Compound & Space group & Functional & Result \\
\hline
triclinic Ta3Nb8Pt2 & P-1 & r2SCAN meta-GGA & average Bader charge of Ta 0.27 e; average Bader charge of Nb 0.32 e; average Bader charge of Pt -1.69 e \\
tetragonal Ca2CoCu3Ge4 & P-4m2 & r2SCAN meta-GGA & average Bader charge of Ca 1.40 e; average Bader charge of Co -0.07 e; average Bader charge of Cu -0.30 e; average Bader charge of Ge -0.46 e \\
hexagonal ZnHf3N2 & P63/mmc & r2SCAN meta-GGA & average Bader charge of Zn -1.14 e; average Bader charge of Hf 1.72 e; average Bader charge of N -2.00 e \\
MnRhPdGe & I-4m2 & r2SCAN meta-GGA & average Bader charge of Mn 0.91 e; average Bader charge of Rh -0.63 e; average Bader charge of Pd -0.51 e; average Bader charge of Ge 0.23 e \\
monoclinic Mn(SO4)F & C2/c & r2SCAN+U & average Bader charge of Mn 2.03 e; average Bader charge of S 4.11 e; average Bader charge of O -1.36 e; average Bader charge of F -0.70 e \\
La2RuRh4B4 & Fmmm & r2SCAN meta-GGA & average Bader charge of La 1.55 e; average Bader charge of Ru -0.46 e; average Bader charge of Rh -0.46 e; average Bader charge of B -0.20 e \\
monoclinic Zr2O(AsO4)2 & C2/m & r2SCAN meta-GGA & average Bader charge of Zr 2.76 e; average Bader charge of As 2.92 e; average Bader charge of O -1.26 e \\
YAu4Zn2Al & R-3m & r2SCAN meta-GGA & average Bader charge of Y 1.85 e; average Bader charge of Au -1.16 e; average Bader charge of Zn 0.45 e; average Bader charge of Al 1.91 e \\